First-principles data

Task: estimate the r2SCAN result for Pb2TmSbO6 (space group C2/m).
Answer: shear modulus 57.3 GPa, Young's modulus 153 GPa, Poisson ratio 0.33, density 9.48 g/cm³, hydrostatic bulk modulus 151 GPa and universal anisotropy index 1.0

Q: What does r2SCAN give for Ti3Zn2N (space group No. 213)?
A: The shear modulus is 107 GPa, the Young's modulus is 260 GPa, the Poisson ratio is 0.22, the density is 6.02 g/cm³, the hydrostatic bulk modulus is 155 GPa and the universal anisotropy index is 0.04.